Computed values

OH-terminated amorphous SiO2 (4.1 OH nm⁻²), reaction O-H* + Hf(MeCp)2Me2 → O-Hf(MeCp)2Me* + CH4 (Hf(MeCp)2Me2 = dimethylbis(methylcyclopentadienyl)hafnium), 1.45 nm² cell, gas at 10 Pa by transition-state theory on HSE06-D3(BJ)//r²SCAN+rVV10 (remark: r2SCAN+rVV10 missed its lab check on sticking probabilities; one patch of a glass that a learned potential made; the slab has a lower form) → log10 of the net rate per site in s⁻¹, ignoring competing reactions (150 °C) 3.8, log10 of the net rate per site in s⁻¹, ignoring competing reactions (250 °C) 3.0, log10 of the net rate per site in s⁻¹, ignoring competing reactions (350 °C) 2.2, log10 of the net rate per site in s⁻¹, ignoring competing reactions (450 °C) 1.6
clean (0001) surface of ruthenium, reaction Ru(EtCp)2 → C14H17Ru* + H* (by C-H scission; Ru(EtCp)2 = bis(ethylcyclopentadienyl)ruthenium) at a full inhibitor layer of ethanol (bound by EtOH → C2H5O* + ½ H2; 5.7 per nm²), less one molecule per cell,, 1.57 nm² cell, gas at 10 Pa by transition-state theory on rev-vdW-DF2//r²SCAN+rVV10 (remark: not checked against measurements; an unconfirmed saddle; assumes that the H is carried off; the inhibitors move aside, over an unknown barrier; with estimated vibrations) → log10 of the net rate per site in s⁻¹, ignoring competing reactions (150 °C) -5.2, log10 of the net rate per site in s⁻¹, ignoring competing reactions (250 °C) -4.5, log10 of the net rate per site in s⁻¹, ignoring competing reactions (350 °C) -4.0
OH-terminated amorphous Al2O3 (7.2 OH nm⁻²), reaction O-H* + MoO2Cl2 → O-MoO2Cl* + HCl at a full inhibitor layer of ethanethiol (bound by EtSH + OH* → C2H5S* + H2O; 4.5 per nm²), less one molecule per cell,, 1.11 nm² cell, gas at 10 Pa by transition-state theory on optB88-vdW//r²SCAN+rVV10 (remark: not checked against measurements; one patch of a glass that a learned potential made; the slab has a lower form; with estimated vibrations) → log10 of the net rate per site in s⁻¹, ignoring competing reactions (250 °C) 4.1, log10 of the net rate per site in s⁻¹, ignoring competing reactions (400 °C) 3.3, log10 of the net rate per site in s⁻¹, ignoring competing reactions (550 °C) 2.6
OH-terminated amorphous HfO2 (6.7 OH nm⁻²), reaction O-H* + HfCp2Me2 → O-Hf(C5H5)2Me* + CH4 (HfCp2Me2 = bis(cyclopentadienyl)dimethylhafnium) at a full inhibitor layer of acetylacetone (enol) (bound by Hacac + OH* → C5H7O2* + H2O; 3.3 per nm²), 1.19 nm² cell, gas at 10 Pa by transition-state theory on optB88-vdW//r²SCAN+rVV10 (remark: not checked against measurements; a spectator ligand has slipped on or left its metal; a surface atom is drawn up, over an unknown barrier; an unconfirmed saddle; one patch of a glass that a learned potential made; with estimated vibrations) → log10 of the net rate per site in s⁻¹, ignoring competing reactions (150 °C) -18.3, log10 of the net rate per site in s⁻¹, ignoring competing reactions (250 °C) -15.3, log10 of the net rate per site in s⁻¹, ignoring competing reactions (350 °C) -13.3
β-Si3N4(0001) surface terminated with 6.0 OH nm⁻² and 6.0 NH nm⁻², reaction N-H* + Hf(NMe2)4 → N-Hf(NMe2)3* + HNMe2 (Hf(NMe2)4 = tetrakis(dimethylamido)hafnium) at a full inhibitor layer of (dimethylamino)trimethylsilane (bound by SiMe3(NMe2) + H* → SiC3H9* + C2H7N; 2.0 per nm²), less one molecule per cell,, 1.50 nm² cell, gas at 10 Pa by transition-state theory on optB88-vdW//r²SCAN+rVV10 (remark: not checked against measurements; an unconfirmed saddle; other bonds change too; the slab has a lower form; with estimated vibrations) → log10 of the net rate per site in s⁻¹, ignoring competing reactions (150 °C) -3.5, log10 of the net rate per site in s⁻¹, ignoring competing reactions (250 °C) -1.5, log10 of the net rate per site in s⁻¹, ignoring competing reactions (350 °C) -1.6
clean (110) surface of tungsten, reaction HfCp(NMe2)3 → C11H22HfN3* + H* (by C-H scission; HfCp(NMe2)3 = (cyclopentadienyl)tris(dimethylamido)hafnium) at a full inhibitor layer of butanal (bound by butanal → C4H7O* + ½ H2; 4.0 per nm²), 1.48 nm² cell, gas at 10 Pa by transition-state theory on rev-vdW-DF2//r²SCAN+rVV10 (remark: not checked against measurements; a product has no bond to the surface, and might desorb; assumes that the H is carried off; with estimated vibrations) → log10 of the net rate per site in s⁻¹, ignoring competing reactions (150 °C) -24.2, log10 of the net rate per site in s⁻¹, ignoring competing reactions (250 °C) -20.9, log10 of the net rate per site in s⁻¹, ignoring competing reactions (350 °C) -18.7